DFT results

Crystal & Space group & Functional & Remark & Alloy formation energy referenced to the Im-3m phases of antimony and bismuth [meV/atom] \\
\hline
Bi3Sb & Fm-3m & PBEsol & doubtful: the cell and its end members may not have kept one structure & 3.644 \\